## Al2GaLa in Amm2
r²SCAN results
remark: metallic, and in good metals electrons carry most of the heat
B/G ratio: 1.53
longitudinal speed of sound: 5.04 km/s
v_t: 2.98 km/s
average acoustic velocity: 3.30 km/s
Debye temperature T_D: 350 K
theoretical minimum κ_L: 0.78 W m⁻¹ K⁻¹

## In2Pd5Hf in I4/mmm
r²SCAN results
CIELAB lightness L*: 79
a*: -1
b* value: -5
chroma in the CIE L*a*b* colour space: 6

## Sr2Zn2As3 in C2/m
r²SCAN results
single-crystal elastic constant C11: 109 GPa
single-crystal elastic constant C12: 23.9 GPa
single-crystal elastic constant C13: 28.1 GPa
single-crystal elastic constant C22: 113 GPa
single-crystal elastic constant C23: 36.0 GPa
single-crystal elastic constant C33: 97.1 GPa

## SnCN2 in P63/mmc
r²SCAN results
K_0: 62 GPa